Computed values

When tetragonal gadolinium orthovanadate (GdVO4) (P4/nbm) ([110] axis strained uniaxially by -1%) is calculated with DFT (PBEsol), the minimum optical phonon frequency ω_min at the Γ point (imaginary modes negative) is 102.9 cm⁻¹.
We ran BEEF-vdW on orthorhombic ordered Mg0.2Cd0.8S (Imm2) and found that its E_form is -0.86 eV per atom.
When tetragonal ordered Cd0.5Zn0.5Se (I-42d) is calculated with HSE06 hybrid DFT, the volume is 25.9 Å³ per atom.
When hexagonal TaSn intermetallic (P6/mmm) is calculated with r2SCAN meta-GGA, the ρλ figure of merit for c-axis transport is 51.93 10⁻¹⁶ Ω m².
We ran r2SCAN+D3(BJ) on triclinic Hg3GeO4 (P1) and found that its bulk modulus K is 42 GPa.
We ran HISS on monoclinic Bi4As2Se3O (Cm) and found that its volume is 27.0 Å³ per atom.
When cubic Pd3Zn intermetallic (Pm-3m) (+0.75% (001) biaxial strain) is calculated with HSE06 hybrid DFT, the computed Eg is 0.00 eV.
When BeZnTe2 (Pmn21) (-1.2% uniaxial strain along [001]) is calculated with r2SCAN0, the computed smallest direct gap is 3.486 eV.